When LaCN$_{2}$I in P2$_{1}$/m is calculated with DFT (PBEsol), the volume is 17.9 Å³/atom.
When TiSi$_{3}$C$_{4}$ in Amm2 is calculated with PET-OMAD-S (machine-learned potential), the volume is 11.0 Å³/atom.
We ran EAM (force field) on TaW2Ti2 in I4/mmm and found that its volume is 17.0 Å³/atom.
When Hf$_{2}$AuC in R3m is calculated with HSE06 hybrid DFT, the calculated bandgap is 0.00 eV.
We ran r2SCAN-L on Zn$_{2}$CdHgS$_{3}$Se in Amm2 (biaxially strained by +2.25% in the (100) plane) and found that its strain energy is 7.399 meV per atom and its average in-plane stress (tensile positive) is 2.294 GPa.
When NaScS2 in P-3m1 is calculated with PET-OMat-S (machine-learned potential), the formation energy from the elements is -1.72 eV per atom.
When Ge$_{5}$SSe$_{2}$Te$_{2}$ in Cm is calculated with PET-MAD-S 1.6 (machine-learned potential), the formation energy from the elements is -0.11 eV per atom.
When NaNbOCl$_{4}$ in C2 is calculated with rVV10 (remark: without LO-TO splitting), the highest Γ-point phonon frequency is 666 1/cm.